Calculated properties

Crystal & Symmetry & Case & Functional & Remark & Magnetic moment per atom [Bohr magnetons per atom] \\
\hline
L11 NiCu & R-3m, rhombohedral & - & PW91 & - & 0.0 \\
CoInCu & P3m1, trigonal & - & PBE & - & 0.0 \\
ScFe3Pt3P4 & Amm2 & spins alternating (001) planes & PBE & - & 0.0 \\
MnFe3Ge8 & C222 & - & LDA & - & 0.3 \\
SrFeCO₂ & P4/mmm, tetragonal & - & PBE & - & 0.3 \\
MnCoNi & P3m1, trigonal & +1.5% equibiaxial strain in (0001) & LDA & doubtful & 0.0 \\
copper iron diselenide & P3m1, trigonal & -0.75% equibiaxial strain in (0001) & PBE & - & 0.9 \\
CdMnCl₄ & - & two-dimensional structure, +3.6% equibiaxial in-plane strain & PW91 & - & 0.8 \\